Calculated properties

| Crystal | Space group | System | Theory | Remark | Result |
|---|---|---|---|---|---|
| loss of one H atom from adsorbed CH$_3$CN to the Co/Si-terminated CoSi(100) surface, leaving CH$_2$CN* and H* | - | - | RPBE//rev-vdW-DF2 | - | activation energy (E$_a$) relative to the adsorbed reactant state 1.21 eV; transition-state energy relative to the gas-phase reactant 0.64 eV |
| elementary step MoOCl$_4$(ads) + Si(ads) → MoOCl$_3$(ads) + SiCl(ads) on tetragonal MoSi$_2$(112) with Si termination | - | - | RPBE//rev-vdW-DF2 | the surface itself rearranges | activation energy relative to the separately adsorbed reactants 0.80 eV |
| gas-phase fragmentation [In(SH)]⁻ → [SH]⁻ + In | - | - | ωB97M-V//ωB97X-D3(BJ) | not checked against measurements | dissociation energy D_0 1.37 eV |
| Sn 4-atom cluster on the bare (001) face of tetragonal W$_2$N (β-Mo$_2$N-type) | - | energetically best arrangement flat on the substrate | GGA-PBEsol | the surface is metastable, as it has a lower form | r$_{min}$(Sn-Sn) within the cluster 3.07 Å; d$_{min}$(N_surf) 2.61 Å; sum of the Bader charges of the cluster atoms -0.01 e; net Hirshfeld spin moment of the cluster 0.0 Bohr magnetons; adhesion energy relative to the free cluster frozen in its supported geometry (positive = bound) 11.80 eV |
| reaction Rh(CH2CHCHCH2)(Cp)* + O* → Rh(CH2CHCHCH)(Cp)* + OH* on Rh(111) | - | - | optB88-vdW//rev-vdW-DF2 | this method puts whole depositions too far uphill | energy change of the surface reaction, each species adsorbed on its own -0.36 eV |
| gaseous YEtCl2 | - | name: dichloro(ethyl)yttrium | ωB97M-V without VV10//ωB97X-D3(BJ) | not checked against measurements | isotropic static electronic polarizability 13.6 Å³ |
| non-polar orthorhombic HfO$_2$ (space group Pbcn) doped with 6.25 cat.% Ce | - | Hf$_{30}$Ce$_2$O$_{64}$ SQS supercell, one configuration, matched to the polar phase's (001) plane at -3% biaxial strain, own lowest-energy orientation | r²SCAN+rVV10 | - | average Bader charge of Ce 2.43 e; average Bader charge of Hf 2.73 e; average Bader charge of O -1.36 e |
| H$_2$O$_2$-induced oxidation in water of the Ga–As linkage in a Ga(OH)$_2$(H$_2$O)–AsH$_2$ cluster representing GaAs | - | no further explicit waters, etchant at 1 mol/L, an alternative to the lowest path found, multistep oxidation | PBE0-D3(BJ)/SMD//B3LYP-D4 | this method missed its lab check; the metal has fewer neighbors than in many solids, so may react far more easily than its film; the metal may hold too few waters; ωB97M-V's barriers on metals are below measured ones | activation free energy at 25 °C (largest rise from the reactants or any earlier minimum) 98.9 kJ/mol |
| monoclinic ZrO$_2$ | - | In$_{\mathrm{i}}$ center, in the lowest-lying minimum on its diffusion path | HSE | a rival form or path lies close; not checked against measurements | minimum eigenvalue of the elastic dipole tensor P(q = +1), electron chemical potential at the VBM (positive for a defect that expands the host) 11.5 eV; intermediate principal value of the force dipole tensor (elastic dipole, positive for dilation of the crystal) in the +1 charge state, E$_F$ at the valence band top 22.4 eV; P$_1$ in the +1 charge state for E$_F$ = E$_v$ (elastic dipole principal values ordered P$_1$ ≥ P$_2$ ≥ P$_3$, positive for dilatation of the crystal) 29.0 eV |
| surface-bound OH on the mixed Al/Ir-terminated (110) plane of IrAl | - | periodic surface cell of 1.02 square nanometres | r²SCAN+rVV10//rev-vdW-DF2 | not checked against measurements; the surface itself rearranges | average formation energy per adsorbed species at 11.7 per square nanometre, relative to H$_2$O and H$_2$ in the gas phase -0.73 eV; average formation energy per adsorbed species at 13.7 per square nanometre, relative to H$_2$O and H$_2$ in the gas phase -0.69 eV; average formation energy per adsorbed species at 15.6 per square nanometre, relative to H$_2$O and H$_2$ in the gas phase -0.64 eV |
| (2,4-dimethylpentadienyl)(ethylcyclopentadienyl)ruthenium adsorbed on amorphous Al2O3 with 7.2 OH per nm² | - | undissociated, 0.90 molecules/nm² | RPBE-D3//r²SCAN+rVV10 | not checked against measurements; one small patch, and a learned potential made the glass; the surface is metastable, as it has a lower form | adsorption energy E$_{ads}$ (negative = exothermic) -1.31 eV |
| AlN | P63mc | ordered alloy with S on 1 of 8 N sites, wurtzite structure, neutral Al8N7S cell of symmetry P3m1, in shear on (10-10) along [-12-10], other stresses relaxed | HSE06 on r²SCAN geometries | on a coarse k-mesh that may miss the band edges | HOMO–LUMO gap at the maximum r2SCAN stress (zero if the dopant introduces carriers) 0.00 eV |
| gaseous GaH3(CO) | - | name: carbonyltrihydridogallium | ωB97X-D3(BJ) | - | Ga Hirshfeld charge 0.24 e; Hirshfeld charge per H atom -0.14 e; CO ligand charge (Hirshfeld) 0.16 e |
| LuSi | No. 63 | 0.2 atomic percent excess silicon | r²SCAN + transition-state theory with r²SCAN vibrations | this method missed its lab check on diffusion in compounds; a lower path may exist | Arrhenius activation energy of the b-axis mass-transport diffusion coefficient of complete formula units (not a tracer coefficient) at 300 °C 3.45 eV; common logarithm of the b-axis net-transport diffusivity (not the tracer value) of whole formula units in cm²/s at 100 °C -48.2; common logarithm of the b-axis net-transport diffusivity (not the tracer value) of whole formula units in cm²/s at 300 °C -32.0; common logarithm of the b-axis net-transport diffusivity (not the tracer value) of whole formula units in cm²/s at 400 °C -27.5; Arrhenius prefactor for net mass transport of formula units along [010], non-tracer diffusivity 0.02 cm²/s; ΔV* of the net-transport diffusivity of whole formula units (not tracer), along b 0.40 atomic volumes |
| nitrogen substituting for oxygen at the 180-degree domain wall on (100) in tetragonal PbTiO$_3$ | - | pseudomorphic to SrTiO$_3$, q = -1, defect coordinates (0.5, 0.5, 0) referred to the non-polar parent structure, defect coverage of one per 65 Å² of wall, planar wall displacement | r²SCAN on r²SCAN+rVV10 geometries | not checked against measurements; uncorrected for its images' field, which can attract the wall | domain-wall step barrier through the defect, easier direction 0.244 eV; E$_a$ for the wall step through the defect, harder direction 0.244 eV; overall migration barrier of the domain wall past the defect in the easier direction 0.482 eV; largest overall uphill energy for the domain wall to get past the defect, harder of the two directions 0.483 eV |
| the reaction WO(OH)Cl2* → WO2Cl2* + H* on W(110) | - | - | harmonic transition-state theory on r²SCAN+rVV10//rev-vdW-DF2 | the same calculation in rev-vdW-DF2 missed its lab check on barriers | log10 of the rate constant of the forward reaction in s⁻¹ at 200 °C 7.7; log10 of the rate constant of the forward reaction in s⁻¹ at 300 °C 8.5; log10 of the rate constant of the forward reaction in s⁻¹ at 400 °C 9.1 |
| [Zr(OH)$_2$(H$_2$O)$_6$]²⁺(aq) + C$_2$H$_4$O$_2$(aq) ⇌ [Zr(C$_2$H$_3$O$_2$)(OH)(H$_2$O)$_6$]²⁺(aq) + H$_2$O | - | ligand, in any protonation state: acetate | LC-ωPBE-D3(BJ)/SMD//B3LYP-D4 with no outer waters | not checked against measurements, and ωB97M-V/SMD's mean absolute error on binding constants is 8.1 log units | log K at 25 °C 1.9 |
| gas-phase dissociative electron attachment e⁻ + SiMe2(SiH3) → SiMe(SiH3)⁻ + CH3 | - | - | B2GP-PLYP-D3(BJ)//ωB97X-D3(BJ) | not checked against measurements | 0 K thermochemical limit for the reaction 1.60 eV |
| gaseous RhCp(OH2)⁻ | - | quartet, in loosely held pieces, anion of: aqua(cyclopentadienyl)rhodium | ωB97X-D3(BJ) | - | Rh Hirshfeld charge -0.29 e; integrated spin density on the Rh atom (Hirshfeld partitioning) 2.52 |
| perovskite SrTiO3 with 1 La for Sr and 1 N for O in 4 formula units | - | lowest arrangement found, stress-free, space group P1, pseudocubic axes a ≤ b ≤ c, single domain at 0 K and fixed strain | DFT-LDA | the same calculation in r2SCAN+rVV10 missed its lab check; the cell is polar, so this may be a frozen ferroelectric's response; omits the quantum motion that keeps real SrTiO3 non-polar | ⟨ε$_s$⟩ 203; static relative permittivity along the a axis 173; static permittivity ε$_b$ 112; static dielectric constant along c 325 |
| hydroxylated α-cristobalite SiO$_2$(101) (4.9 single silanols/nm²) after adsorption of 2.5 HCl/nm² | - | in-plane supercell area: 1.63 nm2 | r²SCAN+rVV10 | - | Q$_{Bader}$ (mean) of added H bound to 1 O 0.64 e; mean H-O bond distance for added H coordinated to 1 O 1.022 Å |
| Si(100)-(2×1):H with H–Si–Si–H dimers | - | surface Si atom (bonded to 3 Si, and to O of the adsorbate; level with the adsorbate-free surface's top heavy atom) beside reacted trifluoroacetylacetone (enol) (turned into C5H6F3O2 (with H from the slab, on Si)), coverage = 0.85/nm2 | r²SCAN on r²SCAN+rVV10 geometries | other products may be lower | initial-state Bader charge of Si (no core hole) 0.73 e; Bader charge of Si with the core hole (hole charge included) -0.28 e |
| clean copper (111) surface | - | ordered monolayer of the amine C10H6F17N (R-NH2 → RNH2*, R = 1H,1H,2H,2H-perfluorodecyl) | BEEF-vdW on rev-vdW-DF2 geometries | not checked against measurements; a small difference, which magnifies errors | energy change per molecule added on taking the packing density from 2.60 to 3.04 per nm² (negative if energy is released) -1.3 eV; energy change per molecule added on taking the packing density from 3.04 to 3.64 per nm² (negative if energy is released) -0.8 eV |
| OH-terminated amorphous Ta$_2$O$_5$ (4.7 OH nm⁻²) | - | reaction RuCp2 → Ru(C5H5)* + C5H5* (RuCp2 = bis(cyclopentadienyl)ruthenium), 1.27 nm² periodic slab model | HSE06-D3(BJ)//r²SCAN+rVV10 | not checked against measurements; one patch of a glass that a learned potential made; the slab has a lower form | energy of the adsorbed products relative to the separated reactants 1.02 eV |